First-principles data

When the reaction O-BCl2* + H2O → O-BCl(OH)* + HCl (co-reactant's ligand exchange; following O-H* + BCl3 → O-BCl2* + HCl; the grafted B is bonded to two O of the surface) on monoclinic HfO2(-111) hydroxylated to 2.3 terminal OH/nm² and 2.3 bridging OH/nm² (1.31 nm² surface cell) is calculated with r2SCAN+rVV10 (remark: not checked against measurements; other bonds change too; the reference surface relaxed to a lower form), the reaction energy (from the separated reactants to the separated products) is 0.32 eV, the reaction energy (from the separated reactants to the adsorbed products, before desorption) is -0.26 eV and the desorption energy of the gaseous product is 0.59 eV.
We ran rev-vdW-DF2 on the reaction CH3CH2I* → CH3CHI* + H* on Rh(111) precovered with 1.3 hfac per nm² (1.57 nm² cell, hfac: hexafluoroacetylacetonate) (remark: not checked against measurements) and found that its reaction energy (each species adsorbed separately) is -0.06 eV.